Simulation summary

BaC2N2S2 in C2/c was studied in r²SCAN shifted to the HSE06 gap, where its optical absorption edge at 1 μm⁻¹ (direct transitions only) equals 5.19 eV, its theoretical absorption edge offset above Eg equals 0.07 eV, its optical absorption edge at 10 μm⁻¹ (direct transitions only) equals 5.41 eV, its direct-transition absorption coefficient α(589 nm) equals 0.00 per μm and its η_max of an ideal 0.5 μm thick solar cell (direct transitions only) equals 0.0 %. Rb2BaP4O12 in I-4 was studied in r²SCAN shifted to the HSE06 gap, where its optical absorption edge at 1 μm⁻¹ (direct transitions only) equals 8.30 eV, its theoretical absorption edge offset above Eg equals 0.90 eV, its optical absorption edge at 10 μm⁻¹ (direct transitions only) equals 8.90 eV, its direct-transition absorption coefficient α(589 nm) equals 0.00 per μm and its η_max of an ideal 0.5 μm thick solar cell (direct transitions only) equals 0.0 %. CsCuO2 in Cmcm was studied in r²SCAN shifted to the HSE06 gap, where its optical absorption edge at 1 μm⁻¹ (direct transitions only) equals 3.43 eV, its theoretical absorption edge offset above Eg equals 0.41 eV, its optical absorption edge at 10 μm⁻¹ (direct transitions only) equals 4.29 eV, its direct-transition absorption coefficient α(589 nm) equals 0.00 per μm and its η_max of an ideal 0.5 μm thick solar cell (direct transitions only) equals 1.2 %. InPS4 in P-42c was studied in r²SCAN+rVV10 shifted to the HSE06 gap, where its optical absorption edge at 1 μm⁻¹ (direct transitions only) equals 3.73 eV, its theoretical absorption edge offset above Eg equals 0.47 eV, its optical absorption edge at 10 μm⁻¹ (direct transitions only) equals 4.41 eV, its direct-transition absorption coefficient α(589 nm) equals 0.00 per μm and its η_max of an ideal 0.5 μm thick solar cell (direct transitions only) equals 0.5 %. Within r²SCAN+U+rVV10 shifted to the HSE06 gap, K2Fe2O(C2O4)2Cl2·4H2O in Fdd2 is found to have an optical absorption edge at 1 μm⁻¹ (direct transitions only) of 4.03 eV, a theoretical absorption edge offset above Eg of 0.22 eV, an optical absorption edge at 10 μm⁻¹ (direct transitions only) of 4.09 eV, a direct-transition absorption coefficient α(589 nm) of 0.00 per μm and a η_max of an ideal 0.5 μm thick solar cell (direct transitions only) of 0.1 %. CaCoF6Pb in P-31c was studied in r²SCAN+U shifted to the HSE06 gap, where its optical absorption edge at 1 μm⁻¹ (direct transitions only) equals 5.80 eV, its theoretical absorption edge offset above Eg equals 0.66 eV, its optical absorption edge at 10 μm⁻¹ (direct transitions only) equals 6.59 eV, its direct-transition absorption coefficient α(589 nm) equals 0.00 per μm and its η_max of an ideal 0.5 μm thick solar cell (direct transitions only) equals 0.0 %. Cl9Cs3MgMn2 in R3m was studied in r²SCAN+U+rVV10 shifted to the HSE06 gap, where its optical absorption edge at 1 μm⁻¹ (direct transitions only) equals 5.41 eV, its theoretical absorption edge offset above Eg equals 0.03 eV, its optical absorption edge at 10 μm⁻¹ (direct transitions only) equals 6.63 eV, its direct-transition absorption coefficient α(589 nm) equals 0.00 per μm and its η_max of an ideal 0.5 μm thick solar cell (direct transitions only) equals 0.0 %. Within r²SCAN+U+rVV10 shifted to the HSE06 gap, Cl8Ga2Mn3 in C2/m is found to have an optical absorption edge at 1 μm⁻¹ (direct transitions only) of 4.50 eV, a theoretical absorption edge offset above Eg of 0.13 eV, an optical absorption edge at 10 μm⁻¹ (direct transitions only) of 4.74 eV, a direct-transition absorption coefficient α(589 nm) of 0.00 per μm and a η_max of an ideal 0.5 μm thick solar cell (direct transitions only) of 0.0 %. Within r²SCAN shifted to the HSE06 gap, GdOCl in P4/nmm is found to have an optical absorption edge at 1 μm⁻¹ (direct transitions only) of 6.31 eV, a theoretical absorption edge offset above Eg of 0.16 eV, an optical absorption edge at 10 μm⁻¹ (direct transitions only) of 6.51 eV, a direct-transition absorption coefficient α(589 nm) of 0.00 per μm and a η_max of an ideal 0.5 μm thick solar cell (direct transitions only) of 0.0 %. Within r²SCAN shifted to the HSE06 gap, orthorhombic O5Tb2Ti (remark: 4f levels left out) is found to have an optical absorption edge at 1 μm⁻¹ (direct transitions only) of 5.32 eV, a theoretical absorption edge offset above Eg of 0.11 eV, an optical absorption edge at 10 μm⁻¹ (direct transitions only) of 5.53 eV, a direct-transition absorption coefficient α(589 nm) of 0.00 per μm and a η_max of an ideal 0.5 μm thick solar cell (direct transitions only) of 0.0 %. AcBiO6Sr2 in P21/c was studied in r²SCAN shifted to the HSE06 gap, where its optical absorption edge at 1 μm⁻¹ (direct transitions only) equals 3.86 eV, its theoretical absorption edge offset above Eg equals 0.47 eV, its optical absorption edge at 10 μm⁻¹ (direct transitions only) equals 4.12 eV, its direct-transition absorption coefficient α(589 nm) equals 0.00 per μm and its η_max of an ideal 0.5 μm thick solar cell (direct transitions only) equals 0.1 %. AmFr3O8P2 in P-3m1 was studied in r²SCAN shifted to the HSE06 gap, where its optical absorption edge at 1 μm⁻¹ (direct transitions only) equals 5.20 eV, its theoretical absorption edge offset above Eg equals 1.66 eV, its optical absorption edge at 10 μm⁻¹ (direct transitions only) equals 5.29 eV, its direct-transition absorption coefficient α(589 nm) equals 0.00 per μm and its η_max of an ideal 0.5 μm thick solar cell (direct transitions only) equals 0.0 %. Within r²SCAN shifted to the HSE06 gap, K2Na(NH2)3 in P42/m is found to have an optical absorption edge at 1 μm⁻¹ (direct transitions only) of 3.67 eV, a theoretical absorption edge offset above Eg of 0.16 eV, an optical absorption edge at 10 μm⁻¹ (direct transitions only) of 5.97 eV, a direct-transition absorption coefficient α(589 nm) of 0.00 per μm and a η_max of an ideal 0.5 μm thick solar cell (direct transitions only) of 0.6 %. Within r²SCAN shifted to the HSE06 gap + SOC, AuF6Ta in R-3 is found to have an optical absorption edge at 1 μm⁻¹ (direct transitions only) of 3.69 eV, a theoretical absorption edge offset above Eg of 0.39 eV, an optical absorption edge at 10 μm⁻¹ (direct transitions only) of 4.01 eV, a direct-transition absorption coefficient α(589 nm) of 0.00 per μm and a η_max of an ideal 0.5 μm thick solar cell (direct transitions only) of 0.7 %. Within r²SCAN+rVV10 shifted to the HSE06 gap, ClSe2ThTl in P21/m is found to have an optical absorption edge at 1 μm⁻¹ (direct transitions only) of 3.10 eV, a theoretical absorption edge offset above Eg of 0.44 eV, an optical absorption edge at 10 μm⁻¹ (direct transitions only) of 3.50 eV, a direct-transition absorption coefficient α(589 nm) of 0.00 per μm and a η_max of an ideal 0.5 μm thick solar cell (direct transitions only) of 3.5 %. C15H19NO2 in P-1 was studied in r²SCAN+rVV10 shifted to the HSE06 gap, where its optical absorption edge at 1 μm⁻¹ (direct transitions only) equals 5.76 eV, its theoretical absorption edge offset above Eg equals 0.02 eV, its optical absorption edge at 10 μm⁻¹ (direct transitions only) equals 5.84 eV, its direct-transition absorption coefficient α(589 nm) equals 0.00 per μm and its η_max of an ideal 0.5 μm thick solar cell (direct transitions only) equals 0.0 %.